{"formula": "clean Ge(001)-2×1", "case": "reaction Si4H10(g) → Si2H5* + Si2H5* (dissociative adsorption; the two halves go to facing atoms of two dimer rows) at whichever two nearby dimer atoms give the lowest path (bare Ge and bare Ge), 2.56 nm² cell", "xc": "RPBE//r2SCAN+rVV10", "remark": "r2SCAN+rVV10 missed its lab check on barriers; a lower path may exist", "activation energy from the adsorbed state [eV]": 0.88, "E_TS relative to separated reactants [eV]": 1.49, "reverse barrier [eV]": 1.90, "E_a,overall (largest energy increase from any state to a later one) [eV]": 1.49}
{"formula": "Si(100)-(2×1) slab fully F-capped at the dimers, one F per dimer atom", "case": "etch step (*Si)SiF3 + Cl(g) → *Si• + SiClF3(g) (Cl• breaking the last Si-Si back bond; once the site has reacted with 2 F2), surface area of 1.18 nm² per cell", "xc": "r2SCAN+rVV10", "remark": "this method missed its lab check on barriers; a barrierless path may exist; semilocal DFT tends to lower or remove radicals' barriers", "activation energy from the adsorbed state [eV]": 0.14}
{"formula": "gas-phase dissociation LaCp2Br → LaCp2 + Br", "xc": "r2SCAN-D4//ωB97X-D3(BJ)", "remark": "not checked against measurements", "bond dissociation energy at 0 K [eV]": 4.71}
{"formula": "ZrHfO4", "sg": "Pc", "case": "Ag_Hf, spin-polarized, total moment 1 μB at charge state 0 and 0 μB at charge state -1", "xc": "hybrid DFT (HSE06)", "mass-weighted displacement ΔQ between charge states 0 and -1 [amu^½ Å]": 2.40, "ΔR_max between charge states 0 and -1 [Å]": 0.23}
{"formula": "wurtzite AlN", "case": "(V_Al + Zn_Al) complex, spin-polarized, total moment 2 μB at charge state 0 and 3 μB at charge state -1", "xc": "DFT (r2SCAN)", "remark": "the spin is unsure; may be a broken-symmetry spin state; such values missed their lab check", "Franck–Condon energy E_FC in final charge state 0, from the ground-state geometry of initial charge state -1 [eV]": 0.40, "electron–phonon coupling strength (Huang–Rhys factor) in charge state 0, from the geometry of charge state -1": 5.8, "effective phonon energy ħΩ in charge state 0, along the 0/-1 configuration coordinate [meV]": 51, "Franck–Condon energy E_FC in final charge state -1, from the ground-state geometry of initial charge state 0 [eV]": 0.41, "electron–phonon coupling strength (Huang–Rhys factor) in charge state -1, from the geometry of charge state 0": 5.9, "effective phonon energy ħΩ in charge state -1, along the 0/-1 configuration coordinate [meV]": 51}
{"formula": "additional magnesium atom in the amorphous Ta40W35Si25 matrix", "case": "relaxed from the largest voids, site-averaged", "xc": "RPBE on r2SCAN geometries", "remark": "the same calculation in r2SCAN missed its lab check; a learned potential made the glass; other atoms move most in some hops; the glass settled further at some sites; single hops understate the barrier to diffusion", "lowest barrier for a single hop [eV]": 0.99, "solution energy at the saddle point of the lowest-barrier hop, relative to bulk Mg [eV]": 3.00}
{"formula": "amorphous In-Ga-O with In:Ga = 3:1", "case": "In atom (neighbours O at 2.09, 2.16, 2.18, 2.21 and 2.29 Å; H at 1.92 Å; nearest metal In at 3.15 Å; 1.92 Å from the defect) at an O vacancy holding two H (charge +2; as one H on metal and a hydroxyl; the missing O was bonded to 3 In and 1 Ga; nearest metals In at 2.1 Å, Ga at 2.2 Å, In at 2.2 Å, In at 2.5 Å and In at 3.4 Å)", "xc": "LAK ΔSCF on r2SCAN geometries", "remark": "not checked against measurements; a learned potential made the glass; without the cell's charged background, about 0.2 eV higher per unit of positive charge", "core-electron binding energy shift ΔCEBE of In 3d from the In mean in the defect-free film [eV]": 0.02}
{"formula": "amorphous InGaZnO4 of low density (5.53 g/cm³)", "case": "O atom (of a hydroxyl; neighbours Zn at 2.05 Å (which has 4 O), In at 2.12 Å (5 O); H at 0.967 Å; 0.97 Å from the defect) at interstitial H (charge +1; as a hydroxyl; nearest metals In at 2.5 Å, Zn at 2.6 Å, Zn at 2.8 Å, Ga at 2.9 Å and Zn at 3.2 Å)", "xc": "r2SCAN with a full core hole", "remark": "such values missed their lab check; a learned potential made the glass", "ΔE_onset (O K-edge XAS, relative to the same atom without the defect) [eV]": 2.15, "E_centroid(with defect) − E_centroid(without defect) for the same atom's O K-edge absorption [eV]": 0.74}